compound  observed  functional  remark  result
Im-3m V(110) on Pna21 ZnSiN2(100)  -  r2SCAN+rVV10 with HSE06 band edges  this method failed a lab check: a barrier's change between two metals on one substrate  Schottky barrier height for electrons 1.88 eV; Schottky barrier height for holes 3.00 eV
Fm-3m TiN(100) on P-3m1 SrZn2As2(0001)  -  r2SCAN+rVV10 with HSE06 band edges  this method failed a lab check: a barrier's change between two metals on one substrate  Schottky barrier height for electrons 0.370 eV; Schottky barrier height for holes 0.717 eV
1L HfSe2 contacted by Mo(110)  -  r2SCAN+rVV10 with HSE06 band edges  this method failed a lab check: a barrier's change between two contacts, against spectra  Schottky barrier height for electrons 0.224 eV; Schottky barrier height for holes 0.912 eV
Fe(110) on CaCO3(10−14) (calcite structure)  -  r2SCAN+rVV10 with HSE06 band edges  -  Schottky barrier height for electrons 3.45 eV
rock-salt MgO(100) contacted by cubic TiC(100)  -  r2SCAN+rVV10 with HSE06 band edges  this method failed a lab check: a barrier's change between two metals on one substrate  Schottky barrier height for electrons 3.27 eV; Schottky barrier height for holes 3.43 eV
rhombohedral ZnPdF6(01-12) contacted by α-Al(111)  -  r2SCAN+rVV10 with HSE06 band edges  this method failed a lab check: a barrier's change between two metals on one substrate  Schottky barrier height for electrons 0.852 eV; Schottky barrier height for holes 3.05 eV
Cmcm ScSi(111) on P-3m1 CaCd2As2(10-11)  -  r2SCAN+rVV10 with HSE06 band edges  this method failed a lab check: a barrier's change between two metals on one substrate  Schottky barrier height for electrons 0.312 eV; Schottky barrier height for holes 0.593 eV
NbGe2/Si(110) metal-semiconductor junction  -  r2SCAN with HSE06 band edges  -  Schottky barrier height for electrons 0.428 eV; Schottky barrier height for holes 0.691 eV
Re/Si(001) metal-semiconductor junction  Re on Si: Schottky barrier for electrons = 0.77 eV ((100) face, n-type Si, polycrystalline metal, I-V)  r2SCAN with HSE06 band edges  -  Schottky barrier height for electrons 0.459 eV; Schottky barrier height for holes 0.660 eV
hexagonal CdSe(10-10) contacted by bcc Nb(110)  -  r2SCAN+rVV10 with HSE06 band edges  this method failed a lab check: a barrier's change between two metals on one substrate  Schottky barrier height for electrons 0.136 eV; Schottky barrier height for holes 1.32 eV
Ir(111) on Sr-ended SrHfO3(010) (orthorhombic perovskite structure)  -  r2SCAN+rVV10 with HSE06 band edges  -  Schottky barrier height for electrons 2.87 eV
Fm-3m Al(111) on C2/m AlNbO4(20-1), fit 4  -  r2SCAN+rVV10 with HSE06 band edges  this method failed a lab check: a barrier's change between two metals on one substrate  Schottky barrier height for electrons 1.78 eV; Schottky barrier height for holes 3.33 eV
β-ZrMo2O8(001) contacted by tetragonal TiAl(110)  -  r2SCAN+rVV10 with HSE06 band edges  this method failed a lab check: a barrier's change between two metals on one substrate  Schottky barrier height for electrons 0.478 eV; Schottky barrier height for holes 3.85 eV
In(101)/ZrO2(001) (tetragonal zirconia structure) stack  -  r2SCAN+rVV10 with HSE06 band edges  -  Schottky barrier height for electrons 0.965 eV
Fm-3m ThN(100) on Pnma LaBO3(101)  -  r2SCAN+rVV10 with HSE06 band edges  this method failed a lab check: a barrier's change between two metals on one substrate  Schottky barrier height for electrons 1.38 eV; Schottky barrier height for holes 5.35 eV
Ba(110)/CaO(001) (rock salt structure) stack  -  r2SCAN+rVV10 with HSE06 band edges  -  Schottky barrier height for electrons 1.38 eV
Pm-3m SrTl(110) on F-43m TiNiSn(110)  -  r2SCAN+rVV10 with HSE06 band edges  this method failed a lab check: a barrier's change between two metals on one substrate  Schottky barrier height for electrons 0.0357 eV; Schottky barrier height for holes 0.560 eV
HfSi/CdS(10-10) metal-semiconductor junction  -  r2SCAN with HSE06 band edges  this method failed a lab check: a barrier's change between two contacts on one III–V crystal; this method failed a lab check: a barrier's change between two nitrides or other such compounds on Si or Ge  Schottky barrier height for electrons -0.00120 eV; Schottky barrier height for holes 2.16 eV
Ni(001)/SrHfO3(001) (orthorhombic perovskite structure) stack  -  r2SCAN+rVV10 with HSE06 band edges  -  Schottky barrier height for electrons 1.93 eV
Fm-3m Cu(110) on F-43m SiC(110)  Cu on SiC: Schottky barrier for electrons = 1.3 eV (300 K, n-type; average where reported values spread); Cu on SiC (6H): Schottky barrier for holes = 1.53 eV (single crystal, (0001) face, p-type, interface formed at 400 C, capacitance-voltage)  r2SCAN+rVV10 with HSE06 band edges  this method failed a lab check: a barrier's change between two metals on one substrate  Schottky barrier height for electrons 0.748 eV; Schottky barrier height for holes 1.48 eV
hexagonal CdSe(10-10) contacted by hexagonal Tb(10-11)  -  r2SCAN+rVV10 with HSE06 band edges  this method failed a lab check: a barrier's change between two metals on one substrate; 4f levels left out  Schottky barrier height for electrons -0.0524 eV; Schottky barrier height for holes 1.51 eV
tetragonal BaTiO3(100) contacted by fluorite-type NiSi2(110)  -  r2SCAN+rVV10 with HSE06 band edges  this method failed a lab check: a barrier's change between two metals on one substrate  Schottky barrier height for electrons 0.199 eV; Schottky barrier height for holes 3.09 eV
ε-GaSe(0001) contacted by cubic LaNi2(111)  -  r2SCAN+rVV10 with HSE06 band edges  this method failed a lab check: a barrier's change between two metals on one substrate  Schottky barrier height for electrons 1.19 eV; Schottky barrier height for holes 0.588 eV
1L phosphorene contacted by Ca2N  -  r2SCAN+rVV10 with HSE06 band edges  the sheet didn't stay whole; this method failed a lab check: a barrier's change between two contacts, against spectra  Schottky barrier height for electrons 0.338 eV; Schottky barrier height for holes 1.18 eV
P213 CoSi(100) on I4/mmm Sr3Ti2O7(001)  -  r2SCAN+rVV10 with HSE06 band edges  this method failed a lab check: a barrier's change between two metals on one substrate  Schottky barrier height for electrons 0.628 eV; Schottky barrier height for holes 2.82 eV
amorphous Si0.9Dy0.1O1.95/4H-SiC insulator-semiconductor interface  -  r2SCAN with hybrid band edges  a learned potential made the glass; this method failed a lab check: barrier for electrons; 4f levels left out  conduction-band offset ΔEc (barrier for electrons) 2.46 eV
rhombohedral CaCN2(01-12) contacted by cubic Laves phase YNi2(100)  -  r2SCAN+rVV10 with HSE06 band edges  this method failed a lab check: a barrier's change between two metals on one substrate  Schottky barrier height for electrons 1.87 eV; Schottky barrier height for holes 2.98 eV
rhombohedral CaGa2As2(11-20) contacted by bcc Na(110)  -  r2SCAN+rVV10 with HSE06 band edges  this method failed a lab check: a barrier's change between two metals on one substrate  Schottky barrier height for electrons 0.802 eV; Schottky barrier height for holes -0.399 eV
hexagonal perovskite Ba5Ta4O15(0001) contacted by hexagonal Ti(0001)  -  r2SCAN+rVV10 with HSE06 band edges  this method failed a lab check: a barrier's change between two metals on one substrate  Schottky barrier height for electrons 0.421 eV; Schottky barrier height for holes 3.93 eV
Er3Si5/CdS(000-1) metal-semiconductor junction  -  r2SCAN with HSE06 band edges  this method failed a lab check: a barrier's change between two contacts on one III–V crystal; this method failed a lab check: a barrier's change between two nitrides or other such compounds on Si or Ge; 4f levels left out  Schottky barrier height for electrons -0.145 eV; Schottky barrier height for holes 2.31 eV
tetragonal Ca4As2O(001) contacted by fcc Pt(100)  -  r2SCAN+rVV10 with HSE06 band edges  this method failed a lab check: a barrier's change between two metals on one substrate  Schottky barrier height for electrons 0.537 eV; Schottky barrier height for holes 1.32 eV
trigonal BaSb2O6(10-11) contacted by face-centered cubic Ag(111)  -  r2SCAN+rVV10 with HSE06 band edges  this method failed a lab check: a barrier's change between two metals on one substrate  Schottky barrier height for electrons 1.37 eV; Schottky barrier height for holes 3.49 eV